Crystal; Space group; System; Theory; Remark; Result
β-trisilicon tetranitride; -; C substituting for Si neighboring Al substituting for Si, charge 0, spin 1/2, about C1 symmetry, nucleus: N with 2 Si at 1.72 Å, with the most spin; DD-PBE0 on HSE06 geometries; -; "isotropic ¹⁴N hyperfine coupling a 24.6 MHz; axial ¹⁴N hyperfine coupling b (A∥ = a + 2b) 36.3 MHz; quadrupole coupling eQVzz/h of ¹⁴N 4.92 MHz; net spin on the atom (in its Voronoi cell) 0.753 electrons"
wurtzite aluminium nitride; P63mc, #186; Ge substituting for N, charge +1, spin 1, about Cs symmetry, nucleus: N with 4 Al at 1.88 to 1.91 Å, 3.24 Å from the atom with the most spin; PBEsol on HSE06 geometries; -; "isotropic ¹⁴N hyperfine coupling a 3.86 MHz; axial ¹⁴N hyperfine coupling b (A∥ = a + 2b) 1.34 MHz; quadrupole coupling eQVzz/h of ¹⁴N 0.32 MHz; net spin on the atom (in its Voronoi cell) 0.055 electrons"
wurtzite gallium(III) nitride; P63mc, #186; H interstitial defect neighboring a N vacancy, charge +1, spin 1/2, about Cs symmetry, nucleus: N with 4 Ga at 1.90 to 1.95 Å, 4.76 Å from the atom with the most spin; r2SCAN on HSE06 geometries; "this charge is never the stable one; in a test radical the isotropic part was over 25% off the all-electron value"; "isotropic ¹⁴N hyperfine coupling a 9.63 MHz; axial ¹⁴N hyperfine coupling b (A∥ = a + 2b) 1.40 MHz"
Si2N2O (disilicon dinitride oxide); Cmc21, #36; N antisite on the O site, charge 0, spin 1/2, about Cs symmetry, nucleus: N with 3 Si at 1.72 to 1.73 Å, 2.76 Å from the atom with the most spin, mean of 2 alike; PBEsol on HSE06 geometries; -; "isotropic ¹⁴N hyperfine coupling a 0.97 MHz; axial ¹⁴N hyperfine coupling b (A∥ = a + 2b) 2.71 MHz; quadrupole coupling eQVzz/h of ¹⁴N -1.74 MHz; net spin on the atom (in its Voronoi cell) 0.049 electrons"